First-principles data

Task: estimate the r2SCAN+rVV10 result for Fm-3m MnSe(100) on R-3 BaSnF6(10-10).
Answer: work of separation 0.37 J/m2, d_min (film–substrate) 2.11 Å and dipole-induced potential shift at the interface -0.34 eV

Q: What does r2SCAN with HSE06 band edges give for a HfSi contact on InP(100) (remark: this method failed a lab check: a barrier's change between two contacts on one III–V crystal; this method failed a lab check: a barrier's change between two nitrides or other such compounds on Si or Ge)?
A: The ΦBn is 0.14 eV and the ΦBp is 1.20 eV.

Q: What does r2SCAN with HSE06 band edges give for the SiO2–Mo3Ir interface (remark: a learned potential made the glass; doubtful)?
A: The ΦBp is 4.967 eV.

Q: What does r2SCAN+rVV10 with HSE06 band edges give for Cr(110) on a Zr-ended SrZrO3(101) substrate?
A: The ΦBn is 1.58 eV.